Calculated properties

At the PBEsol ΔSCF on r2SCAN+rVV10 geometries level, an N atom (in C4H13N2Si; bonded to 2 C and Si) of the adsorbed product of the step SiH(NMe2)3 → SiH(NMe2)2* + NMe2* on bare TiN(100) surface (coverage 0.86 per nm²) (remark: not checked against measurements; the program warned about the relaxation's electronic state; the product may have lower forms; the hole is probably overscreened in this small cell) shows a work-function-corrected N 1s BE shift (adsorbate-free surface Φ added) relative to N coordinated to 2 C and one Si in tris(dimethylamino)silane (TDMAS) vapor of -1.94 eV. According to HSE06 on r2SCAN+rVV10 geometries, Ho-doped monoclinic Hf0.5Zr0.5O2 (P21/c) with Ho on 6.25% of cation sites and charge-compensating vacancies on 1.56% of O sites (stress-free, one quasi-random Hf15Zr15Ho2O63 cell) (remark: not checked against measurements) has an energy above the polar orthorhombic phase (Pca2_1) of -58.6 meV per formula unit. According to r2SCAN+rVV10, tetragonal (P42/nmc) HfO2 with V on 12.5% of the cation sites and N on 6.25% of the anion sites (stress-free, one quasi-random Hf28V4O60N4 cell) (remark: the tetragonal cell is distorted, and is tetragonal only on average) has a mass density ρ of 9.765 g cm⁻³ and an effective polar phonon frequency of 247 cm⁻¹. According to HSE06, a zinc–vacancy defect pair (Zn(Al)–V(N)) in wurtzite AlN (P63mc) (charge -1, spin 1/2, about Cs symmetry, nucleus: Zn with 3 N at 2.03 to 2.09 Å, part of the defect, 2.86 Å from the atom with the most spin) (remark: the isotropic part lacks core polarization) has an isotropic part of the zinc-67 hyperfine coupling of 62.6 MHz and an axial component (A∥ − A_iso)/2 of the ⁶⁷Zn hyperfine tensor of 4.58 MHz. At the PBEsol level, the band of the O-H stretch of hydrogen-bonded OH bonded to Si (the lower in wavenumber of 2 such; one mode per cell) at the reacting site before the step O-H* + SiMe3(NEt2) → O-SiMe2(NEt2)* + CH4 on SiO2 (amorphous, surface OH: 4.1 nm⁻²) (1.5 nm² cell) (remark: such values missed their lab check in r2SCAN+rVV10; one small patch, and a learned potential made the glass) shows a ν̃_harm of 3166 cm⁻¹. According to r2SCAN, a Ga atom (bonded to 5 O; 3.95 Å from the defect) at interstitial H (charge -1; as H on metal; nearest metals Ga at 1.7 Å, In at 1.9 Å, In at 2.9 Å, In at 3.2 Å and Ga at 3.6 Å) in amorphous indium-gallium oxide (2:1 In:Ga) (remark: not checked against measurements; a learned potential made the glass; usually not the lowest form at this charge; without the cell's charged background, about 0.2 eV higher per unit of positive charge; with the core hole its sign may differ) has a ΔE_B(Ga 1s, initial state) with respect to the pristine-film Ga average of -0.07 eV and an initial-state chemical shift of the Ga 1s XPS binding energy from the same atom's defect-free value of -0.11 eV. At the optB88-vdW//rev-vdW-DF2 level, BH3(ads) → BH2(ads) + H(ads) on Rh(211) with 1.7 nm⁻² of preadsorbed hexafluoroacetylacetonate (1.78 nm² cell, hfac: hexafluoroacetylacetonate) (remark: the same calculation in rev-vdW-DF2 missed its lab check on clean surfaces' barriers; the layer has a lower arrangement that the search missed; the search may have missed a lower arrangement of the layer; any barrier to entering the layer is left out) shows an apparent activation energy relative to the gas-phase reactant of -2.26 eV. According to r2SCAN with HSE06 band edges, Rh on Zn's site in zinc-blende ZnS (F-43m) (remark: a charge may not be stable) has a most positive thermodynamically stable charge state of 2 e. According to HSE06, Ta on Al's site near the interface of amorphous Al2O3 on amorphous InGa3Zn2O8 (0.1 Å into the amorphous InGa3Zn2O8 from interface 1, at a site bonded to 5 O, Fermi level at the VBM of amorphous InGa3Zn2O8, against bcc Ta and fcc Al) (remark: one site in one model; a hybrid's energy for a metal is a doubtful reference; not checked against measurements) has a ΔE_f, charge state +2 of -4.50 eV. At the r2SCAN-D4//ωB97X-D3(BJ) level, the reactant complex of the gas-phase protolysis W(OH)3Br2 + H2O → W(OH)4Br + HBr (doublet) (remark: not checked against measurements; strong spin-orbit coupling is left out) shows a relative enthalpy at 298 K (vs. separated reactants) of -64.2 kJ mol⁻¹. At the HSE06 on r2SCAN geometries level, an O atom (bonded to 2 In and 2 Ga; 2.78 Å from the defect) at an O vacancy (charge +2; the missing O was bonded to 2 In and 2 Ga; nearest metals In at 2.2 Å, Ga at 2.3 Å, Ga at 2.4 Å, In at 2.7 Å and Ga at 3.3 Å) in amorphous InGaZnO4 (remark: such values missed their lab check; a learned potential made the glass) shows a ¹⁷O quadrupole coupling constant (C_Q) of -3.44 MHz. At the HSE06 on r2SCAN geometries level, a Zn atom (neighbours O at 2.00, 2.02 and 2.06 Å; H at 1.61 Å; nearest metal Zn at 3.07 Å; 1.61 Å from the defect) at an O vacancy with one H 2.4 Å away (charge -1; as H on metal; the missing O was bonded to 2 In and 2 Zn; the metals nearest to the vacant site are In at 1.8 Å, Zn at 2.2 Å, In at 2.4 Å, Zn at 2.4 Å and Zn at 3.5 Å) in amorphous indium-zinc oxide (1:2 In:Zn) (remark: such values missed their lab check; a learned potential made the glass; it may ionize in a larger cell; metals trap two of the electrons, and in HSE06 such forms are almost never as stable as charge +1; the sign means little, as η is near 1) shows a QCC C_Q for Zn-67 of 18.2 MHz and an EFG asymmetry parameter η of 0.94. At the ωB97M-V/C-PCM//B3LYP-D4 level, aqueous-phase Si–N bond breaking by H3PO4 in silicon nitride modeled by the SiF3-N(SiH3)2 cluster (2 further explicit waters, etchant at 1 mol/L, associative path) (remark: this method missed its lab check) shows a ΔG(TS4) vs. separated reactants (Si-O formation, 25 °C) of 36.0 kJ mol⁻¹, a ΔG of adduct intermediate IM4 with respect to the separate reactants at 25 °C of -0.9 kJ mol⁻¹, a Gibbs energy of the hydrogen-transfer transition state TS5 referenced to infinitely separated reactants at 25 °C of -0.5 kJ mol⁻¹, a ΔG(INT5, adduct) at 25 °C relative to separated reactants of -1.8 kJ mol⁻¹, a Gibbs energy of the sixth transition state relative to the separated reactants (Si-N breaks and H transfer, 25 °C) of 25.4 kJ/mol and a G_rel of the product complex (25 °C, reference: infinitely separated reactants) of -19.9 kJ mol⁻¹. According to r2SCAN with HSE06 band edges, interstitial Al in ZrSiO4 (I41/amd) (remark: a lower state may be missing; a further charge may be stable) has a most positive thermodynamically stable charge state of 3 e and a lowest thermodynamically stable charge state of 0.00 e. At the HSE06 level, a manganese atom occupying an aluminum lattice site (Mn(Al)) in ordered Ga0.5Al0.5Sb (P-4m2) (an ordered alloy, with the pure elements as reservoirs) (remark: a hybrid suits this metal reservoir poorly; not checked against measurements) shows a defect formation energy at mid-gap of 0.06 eV, a favored charge state for the Fermi level at the gap center of -1 e, a formation energy at the VBM for charge state 0 of 0.47 eV and a formation energy at the VBM for charge state -1 of 0.61 eV. According to rev-vdW-DF2, the dissociation of adsorbed SiH3CH2CHCH2 into adsorbed SiH2CH2CHCH2 and H on the Co/Si-terminated CoSi2(110) surface (remark: not checked against measurements) has a reaction energy with each species adsorbed separately of -0.93 eV.